{"formula": "FNi2P", "sg": "R-3m", "xc": "GGA-PBE", "calculated band gap [eV]": 0.00}